{"formula": "actinium rhodium hydride (AcRhH6)", "sg": "#166", "case": "titanium dopant on a rhodium site (Ti_Rh), substituted fraction x = 1/4", "xc": "GGA-PBEsol", "substitution energy [eV]": 2.1}
{"formula": "In5N2As3", "sg": "Cm", "case": "S substituting for N, 1 in 6", "xc": "DFT-LDA", "remark": "doubtful: it includes the strain energy of another functional's geometry", "substitution energy [eV]": -1.2}
{"formula": "Sc-Co-Cu-Sn compound ScCoCuSn", "sg": "#216", "case": "iron dopant on a copper site (Fe_Cu), substituted fraction x = 1/8", "xc": "HSE", "substitution energy [eV]": 0.6}
{"formula": "Nb-Ru-Pt compound NbRu2Pt", "sg": "#123", "case": "molybdenum dopant on a niobium site (Mo_Nb), substituted fraction x = 1/8", "xc": "HSE", "substitution energy [eV]": 1.2}